{"compound": "damiaoite (PtIn₂)", "system": "sheared by +3% between the [110] and [001] axes", "method": "r2SCAN", "mean nearest-neighbour (NN) spacing [Å]": 2.758, "minimum first-shell coordination distance d_min of Pt [Å]": 2.758, "largest Pt–ligand distance in the first coordination shell [Å]": 2.793}
{"compound": "corundum-type vanadium sesquioxide", "system": "uniaxial strain ∥ [0001]: +2.4%, transverse dimensions constant", "method": "r2SCAN", "mean nearest-neighbour (NN) spacing [Å]": 1.986, "minimum first-shell coordination distance d_min of O [Å]": 1.986, "largest O–ligand distance in the first coordination shell [Å]": 2.080}
{"compound": "Tl3InP2Sb2", "space_group": "C2", "system": "on the lattice of Tl3InP2Bi2", "method": "r2SCAN", "mean nearest-neighbour (NN) spacing [Å]": 2.705, "⟨dNN⟩ (Sb site, 4-fold coordination) [Å]": 2.909}
{"compound": "ScGeSbTe4", "space_group": "R3m", "system": "+3% biaxial strain in the (0001) plane, other dimensions held", "method": "r2SCAN+rVV10", "mean nearest-neighbour (NN) spacing [Å]": 2.930, "minimum first-shell coordination distance d_min of Ge [Å]": 2.848, "largest Ge–ligand distance in the first coordination shell [Å]": 2.848}